DFT results

| compound | space group | method | calculated E_g [eV] |
|---|---|---|---|
| YLaK2Te4 | P2/m | DFT-HSE06 | 2.0 |
| Ag2PtPd | R3m | DFT-r2SCAN | 0.0 |
| AlCo4Y | F-43m | DFT-r2SCAN | 0.0 |
| Re4Xe3O10F14 | P-1 | DFT-HSE06 | 3.2 |